Computed values

| Compound | Functional | Remark | Result |
|---|---|---|---|
| a single Ni adatom at an A step (with a square microfacet) of Al(111) | PBEsol | the same calculation in r2SCAN+rVV10 missed its lab check on barriers; the adatom is metastable, as it's lower once it enters or rearranges the surface; it may sink or react before it hops | hop barrier on the terrace at the top of the step 0.125 eV; diffusion barrier for hopping along the lower step edge 0.821 eV; step-down diffusion barrier via the hopping mechanism, relative to the upper-edge site 0.158 eV; ES barrier for descent by hopping, E_saddle(step) − E_saddle(terrace) 0.033 eV; Eex for descent of the step (from the upper edge) 0.158 eV; ES barrier for descent by exchange, E_saddle(step) − E_saddle(terrace) 0.033 eV |
| Ag/Zr(0001) (single adatom, B step, triangular microfacet) | r2SCAN+rVV10 | this method missed its lab check on barriers; the slab's magnetism may be an artefact | hop barrier on the terrace at the top of the step 0.085 eV; diffusion barrier for hopping along the lower step edge 0.318 eV; step-down diffusion barrier via the hopping mechanism, relative to the upper-edge site 0.678 eV; ES barrier for descent by hopping, E_saddle(step) − E_saddle(terrace) 0.605 eV; Eex for descent of the step (from the upper edge) 0.455 eV; ES barrier for descent by exchange, E_saddle(step) − E_saddle(terrace) 0.382 eV |
| a single Au adatom at a close-packed step of W(110) | r2SCAN+rVV10 | this method missed its lab check on barriers; the slab's magnetism may be an artefact | hop barrier on the terrace at the top of the step 0.260 eV; diffusion barrier for hopping along the lower step edge 0.285 eV; step-down diffusion barrier via the hopping mechanism, relative to the upper-edge site 0.204 eV; ES barrier for descent by hopping, E_saddle(step) − E_saddle(terrace) -0.061 eV |
| lone Au adatom at a square-microfaceted A step on Pd(111) | PBEsol | the same calculation in r2SCAN+rVV10 missed its lab check on barriers | hop barrier on the terrace at the top of the step 0.127 eV; diffusion barrier for hopping along the lower step edge 0.441 eV; step-down diffusion barrier via the hopping mechanism, relative to the upper-edge site 0.406 eV; ES barrier for descent by hopping, E_saddle(step) − E_saddle(terrace) 0.215 eV; Eex for descent of the step (from the upper edge) 0.523 eV; ES barrier for descent by exchange, E_saddle(step) − E_saddle(terrace) 0.332 eV |
| single Bi adatom at a close-packed step of fcc Co(100) | RPBE | the same calculation in r2SCAN+rVV10 missed its lab check on barriers | hop barrier on the terrace at the top of the step 0.459 eV; step-down diffusion barrier via the hopping mechanism, relative to the upper-edge site 0.786 eV; ES barrier for descent by hopping, E_saddle(step) − E_saddle(terrace) 0.330 eV; Eex for descent of the step (from the upper edge) 0.919 eV; ES barrier for descent by exchange, E_saddle(step) − E_saddle(terrace) 0.463 eV |
| a single Sn adatom at a close-packed step of Pt(100) | RPBE | the same calculation in r2SCAN+rVV10 missed its lab check on barriers | hop barrier on the terrace at the top of the step 0.704 eV; diffusion barrier for hopping along the lower step edge 0.414 eV; step-down diffusion barrier via the hopping mechanism, relative to the upper-edge site 0.787 eV; ES barrier for descent by hopping, E_saddle(step) − E_saddle(terrace) 0.185 eV; Eex for descent of the step (from the upper edge) 0.899 eV; ES barrier for descent by exchange, E_saddle(step) − E_saddle(terrace) 0.298 eV |
| lone Ta adatom at a square-microfaceted A step on Ir(111) | RPBE | the same calculation in r2SCAN+rVV10 missed its lab check on barriers | hop barrier on the terrace at the top of the step 0.551 eV; diffusion barrier for hopping along the lower step edge 0.974 eV; step-down diffusion barrier via the hopping mechanism, relative to the upper-edge site 1.176 eV; ES barrier for descent by hopping, E_saddle(step) − E_saddle(terrace) 0.627 eV; Eex for descent of the step (from the upper edge) 0.596 eV; ES barrier for descent by exchange, E_saddle(step) − E_saddle(terrace) 0.047 eV |
| lone Bi adatom at a square-microfaceted A step on Zn(0001) | PBEsol | the same calculation in r2SCAN+rVV10 missed its lab check on barriers | hop barrier on the terrace at the top of the step 0.096 eV; diffusion barrier for hopping along the lower step edge 0.440 eV; step-down diffusion barrier via the hopping mechanism, relative to the upper-edge site 0.036 eV; ES barrier for descent by hopping, E_saddle(step) − E_saddle(terrace) -0.059 eV; Eex for descent of the step (from the upper edge) 0.036 eV; ES barrier for descent by exchange, E_saddle(step) − E_saddle(terrace) -0.059 eV |